Crystal & Case & Method & Remark & Result \\
\hline
one Nb atom filling a single Ni vacancy 2.1 Å beneath the Al/Ni-terminated (110) facet of NiAl & - & BEEF-vdW on rescaled rev-vdW-DF2 geometries & the same calculation in rev-vdW-DF2 missed its lab check on pure metals & incorporation energy of Nb in place of Ni with respect to crystalline Nb and ferromagnetic crystalline Ni 2.19 eV; energy change on moving the impurity to this site from an equivalent site 4.2 Å below the surface 0.00 eV \\
Ag substituting for one Ru atom in the top layer of the Al/Ru-terminated RuAl(110) surface & - & r2SCAN+rVV10 on rescaled rev-vdW-DF2 geometries & the same calculation in rev-vdW-DF2 missed its lab check on pure metals; the slab may have a lower magnetic state & substitutional energy of Ag at the Ru site (μ_Ag and μ_Ru from the pure solids) -0.40 eV; energy change on moving the impurity to this site from an equivalent site 4.2 Å below the surface -1.07 eV \\
substitutional P impurity at a lattice site 0.3 Å beneath the (10-11) surface of Ru & - & BEEF-vdW on rescaled rev-vdW-DF2 geometries & the same calculation in rev-vdW-DF2 missed its lab check on pure metals & E_subst for P replacing Ru, with μ(P) = E(PH3, gas) − (3/2)E(H2, gas) and μ(Ru) = E(solid Ru) per atom -1.50 eV; energy change on moving the impurity to this site from an equivalent site 4.4 Å below the surface -1.81 eV \\
hydrogen incorporated substitutionally at one lattice site 4.0 Å into ferromagnetic cobalt from its (0001) surface & H sits at the side of the vacancy, whose formation is included & rev-vdW-DF2 & this method missed its lab check on pure metals & replacement energy of Co by H, with ½ H2(g) as the H source and ferromagnetic solid Co as the Co reservoir 1.84 eV \\
substitutional Pt at the Ti site 0.6 Å below the Si/Ti-terminated C54-TiSi2(131) surface & axes a < b < c & RPBE on rescaled rev-vdW-DF2 geometries & the same calculation in rev-vdW-DF2 missed its lab check on pure metals & substitutional energy of Pt at the Ti site (μ_Pt and μ_Ti from the pure solids) 0.04 eV; energy change on moving the impurity to this site from an equivalent site 4.6 Å below the surface -0.76 eV \\
one Ni_Ti substitutional defect at 4.2 Å depth under the TiN(100) surface & - & BEEF-vdW on rescaled rev-vdW-DF2 geometries & the same calculation in rev-vdW-DF2 missed its lab check on pure metals & Ni-for-Ti replacement energy (reference states: ferromagnetic solid for Ni, elemental solid for Ti) 4.29 eV \\
B_W substitutional defect in amorphous WSi2 & mean over sites & PBEsol on r2SCAN geometries & not checked against measurements; a learned potential made the glass & E_sub (vs. bulk B and bulk W) 1.87 eV \\
silver incorporated substitutionally at one lattice site 3.4 Å into ferromagnetic nickel from its (100) surface & - & BEEF-vdW on rescaled rev-vdW-DF2 geometries & the same calculation in rev-vdW-DF2 missed its lab check on pure metals & incorporation energy of Ag in place of Ni with respect to crystalline Ag and ferromagnetic crystalline Ni 1.17 eV; energy change on moving the impurity to this site from an equivalent site 5.2 Å below the surface 0.00 eV \\
Ag_W substitutional defect in amorphous Ni55W45 & mean over sites & PBEsol on r2SCAN geometries & not checked against measurements; a learned potential made the glass; only 1 site gave a value & E_sub (vs. bulk Ag and bulk W) 1.37 eV \\
single Ir-for-Co substitution 0.9 Å under the mixed Co–Si termination of CoSi(100) & - & r2SCAN+rVV10 on rescaled rev-vdW-DF2 geometries & the same calculation in rev-vdW-DF2 missed its lab check on pure metals; the slab may have a lower magnetic state; the clean slab may be magnetic & incorporation energy of Ir in place of Co with respect to crystalline Ir and ferromagnetic crystalline Co -0.47 eV \\
Ga_W substitutional defect in amorphous W4N & mean over sites & RPBE on r2SCAN geometries & not checked against measurements; a learned potential made the glass & E_sub (vs. bulk Ga and bulk W) 0.16 eV \\
Sb in place of one Si atom 4.5 Å below the Si-terminated hexagonal MoSi2(10-11) surface & - & RPBE on rescaled rev-vdW-DF2 geometries & the same calculation in rev-vdW-DF2 missed its lab check on pure metals & E_subst for Sb replacing Si, with μ(Sb) = E(SbH3, gas) − (3/2)E(H2, gas) and μ(Si) = E(solid Si) per atom 1.18 eV \\
Mg_Ru substitutional defect in amorphous Ru50Zr50 & mean over sites & PBEsol on r2SCAN geometries & not checked against measurements; a learned potential made the glass & E_sub (vs. bulk Mg and bulk Ru) 0.79 eV \\
single Mo-for-Si substitution 2.6 Å under the mixed Si–Ti termination of Ti5Si3(0001) & - & BEEF-vdW on rescaled rev-vdW-DF2 geometries & the same calculation in rev-vdW-DF2 missed its lab check on pure metals & substitutional energy of Mo at the Si site (μ_Mo and μ_Si from the pure solids) 2.61 eV; energy change on moving the impurity to this site from an equivalent site 5.1 Å below the surface -0.32 eV \\
Rh in place of one Ta atom 1.3 Å below the Al-terminated Al3Ta(110) surface & - & rev-vdW-DF2 & this method missed its lab check on pure metals & substitutional energy of Rh at the Ta site (μ_Rh and μ_Ta from the pure solids) -0.28 eV; energy change on moving the impurity to this site from an equivalent site 4.0 Å below the surface 0.13 eV \\
S_Ta defect at a depth of 3.3 Å in N-terminated ε-TaN(10-11) & - & RPBE on rescaled rev-vdW-DF2 geometries & the same calculation in rev-vdW-DF2 missed its lab check on pure metals & substitutional formation energy E_f (μ_S from gaseous H2S minus H2, μ_Ta from bulk solid Ta) 5.39 eV \\
Sc substituting for one Mo atom 2.3 Å beneath the stepped Mo(321) surface & - & BEEF-vdW on rescaled rev-vdW-DF2 geometries & the same calculation in rev-vdW-DF2 missed its lab check on pure metals & substitutional energy of Sc at the Mo site (μ_Sc and μ_Mo from the pure solids) -0.15 eV; energy change on moving the impurity to this site from an equivalent site 4.0 Å below the surface -0.01 eV \\
Ni in place of one Ti atom 0.8 Å below the Si/Ti-terminated TiSi(210) surface & axes b < c < a & BEEF-vdW on rescaled rev-vdW-DF2 geometries & the same calculation in rev-vdW-DF2 missed its lab check on pure metals & Ni-for-Ti replacement energy (reference states: ferromagnetic solid for Ni, elemental solid for Ti) 1.38 eV; energy change on moving the impurity to this site from an equivalent site 5.1 Å below the surface -0.71 eV \\
substitutional Nb impurity at a lattice site 2.5 Å beneath the (110) surface of Cu & - & r2SCAN+rVV10 on rescaled rev-vdW-DF2 geometries & the same calculation in rev-vdW-DF2 missed its lab check on pure metals & substitutional energy of Nb at the Cu site (μ_Nb and μ_Cu from the pure solids) 1.12 eV; energy change on moving the impurity to this site from an equivalent site 3.7 Å below the surface -0.19 eV \\
Si-terminated NbSi2(10-12) with one Nb atom 0.7 Å below the surface replaced by Pd & - & BEEF-vdW on rescaled rev-vdW-DF2 geometries & the same calculation in rev-vdW-DF2 missed its lab check on pure metals & substitutional energy of Pd at the Nb site (μ_Pd and μ_Nb from the pure solids) 0.33 eV; energy change on moving the impurity to this site from an equivalent site 4.1 Å below the surface -1.51 eV \\
palladium substituted for one silicon atom 2.6 Å beneath the silicon-terminated (011) surface of RhSi with the MnP-type structure & axes b < a < c & r2SCAN+rVV10 on rescaled rev-vdW-DF2 geometries & the same calculation in rev-vdW-DF2 missed its lab check on pure metals & substitutional energy of Pd at the Si site (μ_Pd and μ_Si from the pure solids) 3.10 eV; energy change on moving the impurity to this site from an equivalent site 4.2 Å below the surface -0.12 eV \\
Mg_Pd substitutional defect in amorphous Pd80Si20 & mean over sites & DFT (r2SCAN) & not checked against measurements; a learned potential made the glass & E_sub (vs. bulk Mg and bulk Pd) -0.75 eV \\
Mg substituting for one Si atom in the top layer of the Ni/Si-terminated NiSi(010) surface & axes b < a < c & rev-vdW-DF2 & this method missed its lab check on pure metals & substitutional energy of Mg at the Si site (μ_Mg and μ_Si from the pure solids) -0.34 eV; energy change on moving the impurity to this site from an equivalent site 5.0 Å below the surface -1.09 eV \\
Sb_Ta substitutional defect in amorphous Ta50Si20N30 & mean over sites & PBEsol on r2SCAN geometries & not checked against measurements; a learned potential made the glass & E_sub (vs. bulk Sb and bulk Ta) 2.85 eV \\
K_W substitutional defect in amorphous Ru46W28N26 & mean over sites & DFT (r2SCAN) & not checked against measurements; a learned potential made the glass; only 2 sites gave a value & E_sub (vs. bulk K and bulk W) 3.34 eV \\
Sb_Ta substitutional defect in amorphous Ru50Ta50 & mean over sites & DFT (r2SCAN) & not checked against measurements; a learned potential made the glass; only 2 sites gave a value & E_sub (vs. bulk Sb and bulk Ta) 0.73 eV \\
Ir in place of one Pd atom 4.5 Å below the Pd(111) surface & - & RPBE on rescaled rev-vdW-DF2 geometries & the same calculation in rev-vdW-DF2 missed its lab check on pure metals & substitutional energy of Ir at the Pd site (μ_Ir and μ_Pd from the pure solids) 0.44 eV \\
Ti in place of one Si atom 5.6 Å below the Si-terminated ZrSi2(021) surface & axes c < a < b, Ti relaxes off the site & rev-vdW-DF2 & this method missed its lab check on pure metals & substitutional energy of Ti at the Si site (μ_Ti and μ_Si from the pure solids) 1.12 eV \\
Nb in place of one Rh atom 4.3 Å below the Rh(111) surface & - & BEEF-vdW on rescaled rev-vdW-DF2 geometries & the same calculation in rev-vdW-DF2 missed its lab check on pure metals & substitutional energy of Nb at the Rh site (μ_Nb and μ_Rh from the pure solids) -1.86 eV \\
Zr_Ru substitutional defect in amorphous Ru50Ti50 & mean over sites & DFT (r2SCAN) & not checked against measurements; a learned potential made the glass & E_sub (vs. bulk Zr and bulk Ru) 0.76 eV \\
one Zr atom filling a single Co vacancy 2.1 Å beneath the Al/Co-terminated (110) facet of CoAl & - & r2SCAN+rVV10 on rescaled rev-vdW-DF2 geometries & the same calculation in rev-vdW-DF2 missed its lab check on pure metals; the slab may have a lower magnetic state & incorporation energy of Zr in place of Co with respect to crystalline Zr and ferromagnetic crystalline Co 1.34 eV; energy change on moving the impurity to this site from an equivalent site 4.1 Å below the surface -1.83 eV \\
Nb on Ta's site in amorphous Cu50Ta50 & mean over sites & RPBE on r2SCAN geometries & not checked against measurements; a learned potential made the glass; only 2 sites gave a value & E_sub (vs. bulk Nb and bulk Ta) -0.03 eV \\